Formula & Symmetry & Case & Functional & Remark & DOS within ~0.4 eV of E$_F$ [states/eV per atom] \\
\hline
C4 Hf3 Mo3 Nb2 & P3m1 & - & r2SCAN & - & 0.676 \\
copper germanium sulphide (Cu$_2$GeS$_3$) & Cm & - & HISS & - & 0.002 \\
A15 V$_3$Pd & - & Mo$_{V}$, 16.7% Mo doping & LDA & - & 1.310 \\
Cr1 Fr1 N2 & Fd$\bar{3}$m & - & rVV10 & - & 0.430 \\
Ir2 Ru1 Y4 & R$\bar{3}$m & - & SOGGA11 & - & 0.544 \\
Al5 As1 In1 N5 & P3m1 & S$_{N}$ (site 1 of 5), 1 out of 15 & PBEsol+D3(BJ) & - & 0.140 \\
Ag1 In1 Sn2 & P4/mmm & Cd$_{Ag}$, 1 out of 9 & rev-vdW-DF2 & doubtful & 0.381 \\
Nb4 S2 Se2 Ta1 & C2/m & neutral S$_{i}$, 27 atoms per supercell & r2SCAN & - & 0.471 \\